- La2IrAu3Al4 (P-4m2), neutral Ir-on-Al antisite (site 1 of 3), 30-atom cell: r2SCAN mean density of states in a window of roughly ±0.4 eV centred on EF 0.584 states/eV per atom
- delta-Pd2Al3 (P-3m1), Ge substituting for Pd, 3.57% Ge: r2SCAN mean density of states in a window of roughly ±0.4 eV centred on EF 0.204 states/eV per atom
- Al2Cu, slab cut parallel to the (010) plane, approx. thickness: 8 Å, orientation: {110} (parent cubic basis), substitution: Co for outermost Cu: HSE06 computed bandgap 0.00 eV
- Rb2NaRhCl6 (10-10) surface (P-3m1), 12.0-Å-thick slab: SG4 electron affinity 3.13 eV
- Hf2NiZnN (101) surface (P4/nmm), 13.0-Å-thick slab: r2SCAN vacuum work function 4.21 eV
- Sc2Te3 (P21/m), (010) surface, 4.1 Å film: MS1 electron affinity 4.16 eV
- cubic perovskite cesium manganese chloride: r2SCAN maximum spin magnetic moment on a single atom 4.535 μB
- Na2BaSiSe4 (I-42m), (100) surface, 3.7 Å film: r2SCAN ionisation energy 5.65 eV
- Rb2PdF5 (P4/mmm), neutral F interstitial, 32-atom cell, from the pure elements: TM (remark: doubtful: it includes the strain energy of another functional's geometry) defect formation energy -1.28 eV
- Pt2CuAl (P4/mmm), Be substituting for Cu, 1 in 8: PBEsol mean density of states in a window of roughly ±0.4 eV centred on EF 0.212 states/eV per atom
- TiIrAl5 (P4/mmm), neutral titanium on the aluminum site (11-fold site), 28 atoms/cell: PBEsol mean density of states in a window of roughly ±0.4 eV centred on EF 0.463 states/eV per atom
- Ca2Cu3Ga2 (C2/m), tin at the gallium position, 1 out of 8: PBEsol mean density of states in a window of roughly ±0.4 eV centred on EF 0.478 states/eV per atom